First-principles data

Calculations on the addition reaction RuO4 + SiH4 → RuH(O)3(SiH3O) in the gas phase with ωB97X-D3(BJ) yield a Hirshfeld charge on the Ru in the first reactant of 1.07 e, a Si-H distance (reacting bond in the second reactant) of 1.48 Å, a Si-H Mayer bond order (reacting bond in the second reactant) of 0.96 and a Hirshfeld charge on the Si in the second reactant of 0.29 e.